DFT results

Y5Ge3C (space group P6_3/mcm)
functional: r²SCAN
a-axis lattice constant: 8.479 angstrom
unit cell dimension c: 6.522 angstrom

Sr4Nb3O10 (space group I4/mmm)
functional: r²SCAN
a-axis lattice constant: 4.034 angstrom
unit cell dimension c: 28.72 angstrom

In5ZnPd6 (space group C2/m)
functional: r²SCAN
a-axis lattice constant: 7.895 angstrom
b-axis length: 13.76 angstrom
unit cell dimension c: 4.567 angstrom

YFe2GeP (space group I4mm), S substituting for P, 1 in 5
functional: r²SCAN
a-axis lattice constant: 3.889 angstrom
unit cell dimension c: 9.701 angstrom
⟨dNN⟩ (dopant site, 4-fold coordination): 2.148 angstrom
volume change per atom: -0.100 %

TiN (space group P-62m)
functional: r²SCAN
a-axis lattice constant: 5.100 angstrom
unit cell dimension c: 2.801 angstrom
density: 4.886 g/cc
mean NN distance: 2.036 angstrom
mean interatomic distance between titanium and its 3 nearest neighbouring atoms: 2.070 angstrom
measured: TiN (Fm-3m): density 5.43 g/cm³ (theoretical density)

GaBa2LiS4 (space group P2_1/m), O_{S} defect (site 1 of 3), 1/16 substitution
functional: HSE06
a-axis lattice constant: 7.135 angstrom
b-axis length: 7.003 angstrom
unit cell dimension c: 8.261 angstrom
⟨dNN⟩ (dopant site, 2-fold coordination): 1.834 angstrom
volume change per atom: -0.732 %

Rb2TeO4 (space group I4/mmm)
functional: r²SCAN
a-axis lattice constant: 4.008 angstrom
unit cell dimension c: 14.07 angstrom

antifluorite Mg2Si, Sn_{Si} defect, 1/16 substitution
functional: r²SCAN
a-axis lattice constant: 6.365 angstrom
⟨dNN⟩ (dopant site, 8-fold coordination): 2.849 angstrom
volume change per atom: 1.286 %